Task: estimate the r²SCAN+rVV10 result for initially bare Cu(111), after adsorbing 4.6 Cl per nm² (0.66 nm² cell) (remark: this method missed its lab check on level shifts).
Answer: work function (WF) 5.23 eV and Φ(modified) − Φ(unmodified) 0.29 eV

Task: estimate the r²SCAN+rVV10 result for a coherent epitaxial Au film on Rh(100) (3-monolayer film).
Answer: work function (WF) 5.36 eV, shortest distance between the first layer and substrate Rh atoms 2.86 Å, net Bader charge per atom of the first layer -0.08 e, absolute Hirshfeld spin moment per atom of the top layer 0.00 μB and d-band center of the top layer relative to the Fermi level -3.71 eV

Q: What does r²SCAN+rVV10 give for one Pb atom on free-standing graphene with a divacancy rebuilt as three pentagons and three heptagons (where it lands, in a periodic sheet of 70 atoms)?
A: The φ on the metal-atom side is 3.61 eV.

Task: estimate the r²SCAN+rVV10 result for a coherent epitaxial Ir film on Re(0001) (3-monolayer film).
Answer: work function (WF) 5.63 eV, shortest distance between the first layer and substrate Re atoms 2.67 Å, net Bader charge per atom of the first layer -0.24 e, absolute Hirshfeld spin moment per atom of the top layer 0.00 μB and d-band center of the top layer relative to the Fermi level -2.24 eV

Q: What does r²SCAN+rVV10 give for a coherent epitaxial Rh film on Pd(110) (2-monolayer film) (remark: the slab's magnetism may be an artefact)?
A: The work function (WF) is 4.69 eV, the shortest distance between the first layer and substrate Pd atoms is 2.80 Å, the net Bader charge per atom of the first layer is 0.03 e, the absolute Hirshfeld spin moment per atom of the top layer is 1.29 μB and the d-band center of the top layer relative to the Fermi level is -1.76 eV.

Q: What does PBEsol on rescaled r²SCAN geometries give for an unsupported nanowire of diameter 0.79 nm with its axis along [100], made of NiAl (Pm3̄m) (12 atoms/cell, cell formula Al₆Ni₆) (remark: this method missed its lab check on elements' work functions)?
A: The WF is 4.45 eV.

Q: What does PBEsol on rescaled r²SCAN geometries give for a freestanding 3.11-nm-thick (111)-oriented thin film of Ir (Fm3̄m) (slab of 14 atomic layers, ordered O adlayer (7.8 atoms/nm²) on the top surface) (remark: this method missed its lab check on elements' work functions)?
A: The electron work function W, mean of the top and bottom sides is 5.80 eV.

Q: What does rev-vdW-DF2 give for PF₃/δ-Ni₂Si(100), Ni-terminated surface (lattice constants c > a > b) (cell cross-section 1.05 nm^2)?
A: The work function at a coverage of 3.8 per nm² is 5.49 eV, the layer-averaged Bader charge of the adsorbates at a surface density of 3.8 nm⁻² is 0.00 e, the work function at a coverage of 4.8 per nm² is 5.58 eV, the layer-averaged Bader charge of the adsorbates at a surface density of 4.8 nm⁻² is -0.01 e, the work function at a coverage of 5.7 per nm² is 5.55 eV and the layer-averaged Bader charge of the adsorbates at a surface density of 5.7 nm⁻² is -0.01 e.

Task: estimate the r2SCAN result for a freestanding 1.18-nm-thick (111)-oriented thin film of Al₃Sc (Pm3̄m) (slab of 5 atomic layers, ordered Cl adlayer (3.5 atoms/nm²) on the top surface) (remark: this method missed its lab check on elements' work functions).
Answer: electron work function W, mean of the top and bottom sides 4.44 eV

Task: estimate the rev-vdW-DF2 result for an adlayer of RuCp on Ru/Si-terminated CsCl-type RuSi(110) (cell cross-section 1.7 nm^2).
Answer: work function at a coverage of 2.4 per nm² 3.98 eV, layer-averaged Bader charge of the adsorbates at a surface density of 2.4 nm⁻² -0.23 e, work function at a coverage of 2.9 per nm² 3.98 eV, layer-averaged Bader charge of the adsorbates at a surface density of 2.9 nm⁻² -0.26 e, work function at a coverage of 3.5 per nm² 3.98 eV and layer-averaged Bader charge of the adsorbates at a surface density of 3.5 nm⁻² -0.28 e

Task: estimate the rev-vdW-DF2 result for an atomic oxygen overlayer on the silicon-terminated (210) face of TiSi (unit cell with b < c < a) (cell cross-section 0.97 nm^2) (remark: the surface itself rearranges; at best metastable in rev-vdW-DF2; may be far too high, as forms that rebuild the surface were set aside).
Answer: work function at a coverage of 19.5 per nm² 4.92 eV and layer-averaged Bader charge of the adsorbates at a surface density of 19.5 nm⁻² -1.42 e

Task: estimate the r2SCAN result for an unsupported nanowire of diameter 0.48 nm with its axis along [101̄0], made of Os (P6₃/mmc) (6 atoms per unit cell) (remark: this method missed its lab check on elements' work functions; magnetic here, unlike the bulk, perhaps spuriously).
Answer: WF 4.67 eV